Simulation summary

formula & system & method & remark & result \\
\hline
zinc-blende ZnSe & Sn on the Zn site, charge +2, atom: Sn with 4 Se at 2.56 Å, part of the defect & DFT (r2SCAN) & - & net Bader charge on Sn in the ground state 1.25 e \\
Sn on Ta's site in amorphous Ir45Ta55 & mean over sites & DFT (r2SCAN) & a learned potential made the glass & q_Bader(Sn) -0.01 e; V_Bader(Sn) 17.1 Å³; local magnetic moment of Sn 0 μB; nearest-neighbour distance from Sn 2.67 Å \\